rev-vdW-DF2 predicts that the reaction CCCH2CH2CHO* → CCCH2CH2CO* + H* on Ir(100) (remark: this method missed its lab check) has a transition-state energy relative to the adsorbed reactant of 0.01 eV.
rev-vdW-DF2 predicts that CH$_{3}$CH(CH$_{3}$)OH(a) → CH$_{3}$CH(CH$_{2}$)OH(a) + H(a) on the Mo(110) surface with a preadsorbed iodine density of 5.3 atoms/nm² (1.12 nm² cell) (remark: this method missed its lab check on clean surfaces' barriers; the barrier may be too high, as the path starts above the reactants' lowest state) has a transition-state energy relative to the adsorbed reactant of 1.13 eV, a transition-state energy referenced to the vapour-phase reactant of 0.41 eV and a transition-state destabilisation relative to the clean surface, both energies referenced to the gas (positive = less stable) of 0.75 eV.
optB88-vdW//rev-vdW-DF2 gives the reaction CH2CCHCHCHCHCC* → CCHCHCHCHCC* + CH2* on Al/Cu-terminated θ-CuAl2(101) (remark: the same calculation in rev-vdW-DF2 missed its lab check; a much lower path may exist) a transition-state energy relative to the adsorbed reactant of 1.64 eV.
optB88-vdW//rev-vdW-DF2 gives the decomposition of adsorbed SiH$_{3}$Cl to adsorbed SiH$_{3}$ and adsorbed Cl on silicon-terminated tetragonal WSi$_{2}$(112) with 8.0 preadsorbed chlorine atoms per square nanometer (1.24 nm² cell) (remark: the same calculation in rev-vdW-DF2 missed its lab check on clean surfaces' barriers; the surface itself rearranges; the layer has a lower arrangement that the search missed; may include a further rebuilding of the surface) a transition-state energy relative to the adsorbed reactant of 2.21 eV.
RPBE//rev-vdW-DF2 gives the reaction AlH3(N(CH3)3)* → AlH3* + N(CH3)3* on Al-terminated Al3Ti(110) precovered with 17.9 Ti per nm² (1.4 nm² cell) (remark: the program warned about an electronic state; an adsorbed state may be short-lived; it may split as it lands; the surface itself rearranges; further bonds break past the saddle) a transition-state energy relative to the adsorbed reactant of 0.53 eV.
RPBE//rev-vdW-DF2 gives the reaction Al(CH3)3* → Al(CH3)2* + CH3* on Al-terminated RuAl(100) precovered with 1.2 (EtCp) per nm² (1.61 nm² cell) (remark: the barrier may be too high, as the path starts above the reactants' lowest state; the saddle has no imaginary mode on a rigid slab; the layer rearranges into a higher form than its reference, and a lower one may exist; the search may have missed a lower arrangement of the layer) a transition-state energy relative to the adsorbed reactant of 0.68 eV and a transition-state energy referenced to the vapour-phase reactant of 0.55 eV.
rev-vdW-DF2 gives SiCl$_{2}$F$_{2}$(ads) → SiCl$_{2}$F(ads) + F(ads) on Ti$_{5}$Si$_{3}$(0001) with mixed Si/Ti termination (remark: this method missed its lab check; the program warned about an electronic state; the barrier may be too low, as DFT didn't follow the whole path; it probably has a faster way to split) a transition-state energy relative to the adsorbed reactant of 0.17 eV and a transition-state energy referenced to the vapour-phase reactant of -2.00 eV.
rev-vdW-DF2 predicts that the reaction AlH2(iPr-amd)* → AlH(iPr-amd)* + H* on Al-terminated NiAl(100) (iPr-amd: N,N'-diisopropylacetamidinate) (remark: this method missed its lab check; the barrier may be far too high, as the path may not begin at the reactant's lowest pose) has a transition-state energy relative to the adsorbed reactant of 0.57 eV and a transition-state energy referenced to the vapour-phase reactant of -2.48 eV.